Calculated properties

| Compound | Space group | System | measured | Theory | Remark | Result |
|---|---|---|---|---|---|---|
| HfMn3Fe3Ge6 | P2 | +2% uniaxial strain along [100], other dimensions held | - | GGA-PBEsol | - | density of states within about 0.4 eV of the Fermi level 0.710 states/eV per atom; spin polarisation near the Fermi level -26.09 %; largest spin moment on one atom 1.942 μB; energy relative to the unstrained cell 4.958 meV/atom; uniaxial stress, positive in tension 5.899 GPa |
| CrMoN2 | P3m1 | -1% uniaxial strain along [1-100] | - | TPSS | - | density of states within about 0.4 eV of the Fermi level 0.519 states/eV per atom; energy relative to the unstrained cell 1.184 meV/atom; uniaxial stress, positive in tension -4.615 GPa |
| Ga3Al2InSb6 | Cm | -0.8% uniaxial strain along [100] | - | GGA-PBEsol | - | density of states within about 0.4 eV of the Fermi level 0.396 states/eV per atom |
| HfZrTi2N4 | Cccm | - | - | LAK | - | density of states within about 0.4 eV of the Fermi level 0.378 states/eV per atom |
| T2-V5B2Si | - | +1.2% uniaxial strain along [100] | - | r²SCAN | - | density of states within about 0.4 eV of the Fermi level 0.436 states/eV per atom; energy relative to the unstrained cell 2.261 meV/atom; uniaxial stress, positive in tension 5.392 GPa |
| NiPtCd2Al8 | P2/m, No. 10 | +0.75% biaxial strain in the (001) plane | - | GGA-PBE | - | density of states within about 0.4 eV of the Fermi level 0.309 states/eV per atom |
| GaB12C2 | R-3m, No. 166 | -1.2% uniaxial strain along [0001] | - | PBE+D3 | doubtful: the average over energy may be far from the value at the Fermi level itself, and can even change the other way | density of states within about 0.4 eV of the Fermi level 0.125 states/eV per atom |
| Hf5As5O2 | C2/m, No. 12 | - | - | AM05 | - | density of states within about 0.4 eV of the Fermi level 0.419 states/eV per atom |
| WMoTe4 | P21/m, No. 11 | - | - | PBE+D3(BJ) | - | density of states within about 0.4 eV of the Fermi level 0.331 states/eV per atom |
| Co3NiSi8 | C2/m, No. 12 | +1.5% biaxial strain in the (100) plane | - | GGA-PBE | - | density of states within about 0.4 eV of the Fermi level 0.297 states/eV per atom; energy relative to the unstrained cell 6.050 meV/atom; mean in-plane stress, positive in tension 4.821 GPa |
| WGe2SiO8 | Imm2, No. 44 | at 4 GPa | - | GGA-PBE | - | density of states within about 0.4 eV of the Fermi level 0.217 states/eV per atom |
| BaPdO2 | P4/mmm, No. 123 | - | - | revTPSS | doubtful | density of states within about 0.4 eV of the Fermi level 0.402 states/eV per atom |
| Nb3AsP2 | Cm, No. 8 | Cm order with 42% unlike pairs | - | GGA-PBEsol | - | density of states within about 0.4 eV of the Fermi level 0.288 states/eV per atom |
| AlB6N6P | Fmm2, No. 42 | - | - | LDA | - | density of states within about 0.4 eV of the Fermi level 0.051 states/eV per atom |
| Cd3MnO4 | Pm-3m, No. 221 | -3% uniaxial strain along [001] | - | GGA-PBE | - | density of states within about 0.4 eV of the Fermi level 0.061 states/eV per atom; largest spin moment on one atom 4.540 μB |
| Ti4NiP | P4/mcc, No. 124 | - | - | GGA-PBEsol | - | density of states within about 0.4 eV of the Fermi level 1.024 states/eV per atom |
| LuMo6S8 | R-3, No. 148 | +2.4% biaxial strain in the (0001) plane | - | GGA-PBEsol | doubtful | density of states within about 0.4 eV of the Fermi level 0.280 states/eV per atom |
| C14 YOs2 | - | -3% biaxial strain in the (0001) plane | - | LDA | - | density of states within about 0.4 eV of the Fermi level 0.741 states/eV per atom; energy relative to the unstrained cell 40.83 meV/atom; mean in-plane stress, positive in tension -13.88 GPa |
| Hf6TaC7 | C2/m, No. 12 | - | - | rSCAN | - | density of states within about 0.4 eV of the Fermi level 0.156 states/eV per atom |
| Be2NiZnAl2 | Pm, No. 6 | at 8 GPa | - | GGA-PBE | - | density of states within about 0.4 eV of the Fermi level 0.310 states/eV per atom |
| NiAs-type chromium antimonide | P63/mmc, No. 194 | spins ferromagnetic | CrSb (P63/mmc): ordered moment = 2.7 μB (for Cr, 298 K, neutron diffraction) | GGA-PBEsol | - | density of states within about 0.4 eV of the Fermi level 0.588 states/eV per atom; spin polarisation near the Fermi level 32.70 %; largest spin moment on one atom 2.799 μB |
| Al2B4N3P3 | Cm, No. 8 | -1% biaxial strain in the (001) plane | - | PBE+D3(BJ) | - | density of states within about 0.4 eV of the Fermi level 0.090 states/eV per atom; energy relative to the unstrained cell 2.102 meV/atom; mean in-plane stress, positive in tension -2.486 GPa |
| BaSr2Ru3O9 | P4/mmm | +0.8% biaxial strain in the (100) plane | - | GGA-PBEsol | - | density of states within about 0.4 eV of the Fermi level 0.613 states/eV per atom; spin polarisation near the Fermi level 0.41 %; largest spin moment on one atom 1.298 μB; energy relative to the unstrained cell 1.286 meV/atom; mean in-plane stress, positive in tension 2.196 GPa |
| Ag5Pb2O6 | P-31m, No. 162 | -1% biaxial strain in the (11-20) plane | - | GGA-PBE | - | density of states within about 0.4 eV of the Fermi level 0.115 states/eV per atom; energy relative to the unstrained cell 1.372 meV/atom; mean in-plane stress, positive in tension -1.270 GPa |